Calculated properties

GGA-PBEsol predicts that Ni substituting for Cu in Rh3Cu (space group I4/mmm) (1 in 8) has a DOS near EF (about ±0.4 eV) of 1.247 states/eV per atom.